Computed values

DFT (LDA) gives a (010) slab of MgZnS2 (Pnma) (thickness t = 3.7 Å) (remark: doubtful: the cells may differ in a second way, such as a distortion that only some of them made, so their differences needn't come from the stated change) a CBM depth below vacuum of 3.36 eV.

HISS gives a (10-10) slab of Sc3Zn4Si2 (P-62m) (thickness t = 16.7 Å) (remark: doubtful: it includes the strain energy of another functional's geometry) a surface energy σ of 1.60 J/m^2.

AM05 predicts that a phosphorus-on-oxygen substitution (P_O) (site 4 of 4) in SnAl4O7 (Pmn21) (1/28 substitution) has a net spin magnetisation per cell of 1 Bohr magnetons and a largest on-site spin moment of 0.667 Bohr magnetons.

hybrid DFT (HSE06) gives ZrTiFe4Zn40 (F-43m) a calculated bandgap of 0.00 eV.

DFT (LDA) gives a (11-20) slab of RuNi2Cu (P-6m2) (thickness t = 7.7 Å) a density of states N(E) averaged over approximately EF ± 0.2 eV of 1.489 states/eV per atom.

r2SCAN+SOC gives a (110) slab of BaYIn2 (P4/mmm) (thickness t = 5.5 Å) a surface energy σ of 0.70 J/m^2.

r2SCAN+SOC predicts that a (001) slab of Zr2Sn (Pnma) (thickness t = 9.1 Å) has a density of states N(E) averaged over approximately EF ± 0.2 eV of 1.006 states/eV per atom.

rVV10 predicts that a tin-on-antimony substitution (Sn_Sb) (site 4 of 4) in Sb4Te3 (C2/m) (1/24 substitution) has a substitution energy of -0.31 eV.

DFT (r2SCAN) predicts that a (110) slab of BaVS3 (C2221) (thickness t = 11.4 Å) has a CBM depth below vacuum of 3.25 eV.

DFT (PBEsol) gives Rb4Cd2PbSn (Amm2) a Debye temperature (elastic) of 118.6 K.

DFT (LDA) gives a tantalum-on-ruthenium substitution (Ta_Ru) in RuAl2 (I4/mmm) (1/9 substitution) (remark: doubtful) a net spin magnetisation per cell of 0.399 Bohr magnetons and a largest on-site spin moment of 0.125 Bohr magnetons.

PET-OMat-S (machine-learned potential) gives the (100) surface of YbNi2Ge2 (I4/mmm) (4.0 Å film) a surface energy σ of 1.21 J/m^2.